[DFT-HSE06] SiO2 on Si(001) (model 3), Si atom (bonded to 1 O at 1.61 Å, 1 F at 1.62 Å and 2 Si at 2.30 to 2.31 Å; bonded to the added F; 2.6 Å into the Si from the interface) at a regular Si-Si bond with added 2 F (charge 0; 0.6 Å into the Si from the interface) in a stack (remark: one small model of the interface; atoms move off their sites): ground-state IAO charge of Si = 1.10 e
[DFT-HSE06] SiO2 on Si0.75Ge0.25(001) biaxially strained to the Si lattice constant, Si atom (bonded to 3 O at 1.63 to 1.65 Å and 1 Si at 2.41 Å; 1.5 Å from the defect's centre; 1.3 Å into the amorphous SiO2 from the interface) at an O vacancy (charge 0; 2.7 Å into the amorphous SiO2 from the interface) in a stack (remark: one small model of the interface; the alloy is an ordered stand-in): ground-state IAO charge of Si = 1.37 e
[DFT-HSE06] nitrided SiO2/4H-SiC (polar faces), Si atom (bonded to 1 N at 1.80 Å and 3 C at 1.91 to 1.95 Å; 1.3 Å into the 4H-SiC from the interface at the C face (000-1) of 4H-SiC) in a stack (remark: one small model of the interface): ground-state IAO charge of Si = 1.07 e
[DFT-HSE06] HfO2/SiO2 on Si(001) (model 2), Si atom (bonded to 1 O at 1.60 Å and 2 Si at 2.28 Å; 0.0 Å from the defect's centre; 1.0 Å into the Si from the Si/SiO2 interface at the channel's lower face) at a Si dangling bond (backed by two Si and one O) (charge +1; 1.0 Å into the Si from the Si/SiO2 interface at the channel's lower face) in a stack (remark: one small model of the interface): ground-state IAO charge of Si = 0.86 e